formula & system & theory & remark & result \\
\hline
surface reaction Hacac(ads) → acac(ads) + H(ads) on Mo(111) & Hacac: acetylacetone (enol), acac: acetylacetonate & harmonic transition-state theory on rev-vdW-DF2 & this method missed its lab check on barriers & log10 k_fwd (s⁻¹) at 200 °C 9.8; log10 k_fwd (s⁻¹) at 300 °C 10.5; log10 k_fwd (s⁻¹) at 400 °C 10.9; base-10 logarithm of the per-site reverse rate constant in s⁻¹ at 300 °C and unit coverages -0.3; log10 of the reaction probability per gas-surface collision at 300 °C 0.0 \\
reaction Ru(C2H5)Cp(CO)2* + O* → Ru(C2H4)Cp(CO)2* + OH* on Ru(0001) & - & harmonic transition-state theory on rev-vdW-DF2 & this method missed its lab check on barriers & log10 of the site-normalized forward rate constant in s⁻¹ at unit coverages, 200 °C -3.4; log10 of the site-normalized forward rate constant in s⁻¹ at unit coverages, 300 °C -0.6; log10 of the site-normalized forward rate constant in s⁻¹ at unit coverages, 400 °C 1.3; base-10 logarithm of the per-site reverse rate constant in s⁻¹ at 300 °C and unit coverages -8.9 \\